{"formula": "amorphous InGaZnO4 (cooled at 3 K/ps)", "case": "O atom (of a hydroxyl; neighbours Ga at 1.90 Å (which has 4 O), Ga at 2.03 Å (5 O); H at 0.978 Å; 0.98 Å from the defect) at interstitial H (charge +1; as a hydroxyl; nearest metals Ga at 2.3 Å, Ga at 2.4 Å, In at 2.6 Å, Ga at 3.0 Å and Ga at 3.0 Å), 1 eV broadening, energy scale calibrated to ZnO's measured peak", "xc": "r2SCAN with half a core hole", "remark": "not checked against measurements; a learned potential made the glass", "σ_peak (O K-edge absorption, 1st of 2 peaks) [Mb]": 0.81, "O K-edge XANES peak height (absolute cross section, 2nd of 2 peaks) [Mb]": 1.77}
{"formula": "amorphous ternary oxide containing indium and gallium in a mole ratio of 3 to 1", "case": "O atom (neighbours In at 2.08 Å (which has 4 O), In at 2.09 Å (5 O), In at 2.63 Å (6 O); 3.28 Å from the defect) at an O vacancy (charge 0; the missing O was bonded to 3 In and 1 Ga; nearest metals In at 1.9 Å, In at 2.2 Å, In at 2.5 Å, Ga at 3.1 Å and Ga at 3.5 Å), broadening width 1 eV, energies corrected to reproduce the experimental peak in ZnO", "xc": "r2SCAN with half a core hole", "remark": "not checked against measurements; a learned potential made the glass; it may ionize in a larger cell; includes a lasting rearrangement of the glass", "σ_peak (O K-edge absorption, 1st of 2 peaks) [Mb]": 0.81, "O K-edge XANES peak height (absolute cross section, 2nd of 2 peaks) [Mb]": 0.85}
{"formula": "amorphous indium gallium zinc oxide with an atomic ratio of In:Ga:Zn = 5:1:3", "case": "O atom (neighbours In at 2.11 Å (which has 5 O), In at 2.15 Å (6 O), In at 2.31 Å (6 O)), defect-free quenched configuration #1, spectral broadening 1 eV, measured ZnO peak used as the energy calibration standard", "xc": "LAK with a full core hole on r2SCAN geometries", "remark": "not checked against measurements; a learned potential made the glass", "σ_peak (O K-edge absorption, 1st of 2 peaks) [Mb]": 1.04, "O K-edge XANES peak height (absolute cross section, 2nd of 2 peaks) [Mb]": 0.77}
{"formula": "amorphous indium gallium zinc oxide with an atomic ratio of In:Ga:Zn = 5:1:6", "case": "O atom (neighbours Zn at 1.91 Å (which has 4 O), In at 2.15 Å (5 O), In at 2.35 Å (6 O), In at 2.43 Å (6 O); 2.79 Å from the defect) at an O vacancy (charge +2; the missing O was bonded to 2 In and 2 Zn; nearest metals Zn at 1.9 Å, In at 2.2 Å, In at 2.3 Å, Zn at 2.6 Å and Ga at 3.2 Å), broadening width 1 eV, energies corrected to reproduce the experimental peak in ZnO", "xc": "r2SCAN with a full core hole", "remark": "not checked against measurements; a learned potential made the glass", "σ_peak (O K-edge absorption, 1st of 4 peaks) [Mb]": 1.08, "O K-edge XANES peak height (absolute cross section, 2nd of 4 peaks) [Mb]": 0.71, "O K-edge XANES peak cross-section (peak 3 of 4) [Mb]": 0.41, "photoabsorption cross-section σ at O K-edge peak 4 of 4 [Mb]": 0.37}
{"formula": "amorphous indium gallium zinc oxide with an atomic ratio of In:Ga:Zn = 1:1:4", "case": "O atom (neighbours Ga at 1.83 Å (which has 4 O), Zn at 1.92 Å (4 O), Zn at 1.98 Å (4 O)), defect-free quenched configuration #2, spectral broadening 1 eV, measured ZnO peak used as the energy calibration standard", "xc": "r2SCAN with half a core hole", "remark": "not checked against measurements; a learned potential made the glass", "σ_peak (O K-edge absorption, 1st of 2 peaks) [Mb]": 1.20, "O K-edge XANES peak height (absolute cross section, 2nd of 2 peaks) [Mb]": 1.11}